Crystal, Space group, Case, Functional, Remark, Result
Co5 Fe2 Ge1, Pbam, "Al substituting for Ge, 1 in every 4 substituted", PBEsol, doubtful: it relaxed to a cell whose proportions differ from the given one's by over 8%, substitution energy -0.23 eV
C2 S2 Y1 Zr3, P3m1, -, PBEsol, -, V/N 15.8 Å³ per atom
Au6 Mn2 Pd3, C2/m, "(001) surface, thickness t = 9.8 Å", PBEsol, -, magnetization M 0.84 μB/atom
Al1 Ta1 Y1, P4/nmm, "(100) surface, thickness t = 8.1 Å", optB86b-vdW, -, work function φ 3.67 eV
Cr1 Rh2 Sb1, I4/mmm, "Mo substituting for Cr, 1 in every 8 substituted", MACE-MPA-0 (machine-learned potential), -, substitution energy 0.59 eV
Al4 Ga3 N7, R-3m, -, PBEsol, -, elastic constant C13 75.09 GPa; elastic constant C33 601.9 GPa; elastic constant C44 155.0 GPa; Poisson's ratio from the Hill-averaged bulk and shear moduli 0.203
ScHf2N3, P-3m1, "(11-20) surface, 9.5 Å film", rev-vdW-DF2, doubtful: it includes the strain energy of another functional's geometry, γ_surf 3.20 J m-2
Ge3 Nb4 Ta1, I4/mcm, -, PBEsol, -, electronic density of states near the Fermi level (within about 0.4 eV) 0.539 states/eV per atom; G_Hill 106.4 GPa; isotropic Young's modulus in the Voigt–Reuss–Hill (VRH) scheme 270.5 GPa; elastic constant C11 385.0 GPa; elastic constant C12 127.1 GPa; elastic constant C13 105.9 GPa
CsSrSbBr6, P312, "(11-20) surface, 15.2 Å film", r2SCAN, "doubtful: the cells may differ in a second way, such as a distortion that only some of them made, so their differences needn't come from the stated change", EA 3.51 eV
Pd1 Ti1 Zr1, P4/mmm, "(110) surface, thickness t = 9.0 Å", HSE06, -, calculated E_gap 0.00 eV
Al2 As5 B2 In1, R3m, "(11-20) surface, thickness t = 3.8 Å", HSE06, -, calculated E_gap 2.10 eV
Hg1 S3 Zn2, P1, -, LDA, doubtful, hole effective mass mh* harmonically averaged over directions 0.769 m₀
Cd4HgS4Se, Imm2, "(010) surface, 6.3 Å film", HISS, -, calculated Eg (direct) 2.470 eV
Ti5In6, C2/m, "V substituting for Ti (site 2 of 3), 1 in 15", r2SCAN, -, substitution energy 0.27 eV
C2 P1 Se1 Ti4, P-6m2, "neutral vacant Ti site (site 1 of 2), supercell of 32 atoms", HSE06, -, electronic density of states near the Fermi level (within about 0.4 eV) 0.326 states/eV per atom
Ge6 Hf5 Mo5, P321, "Bi substituting for Ge (next to 2 Ge, 5 Hf and 4 Mo), 1 in every 12 substituted", SG4, "doubtful: the average over energy may be far from the value at the Fermi level itself, and can even change the other way", electronic density of states near the Fermi level (within about 0.4 eV) 0.682 states/eV per atom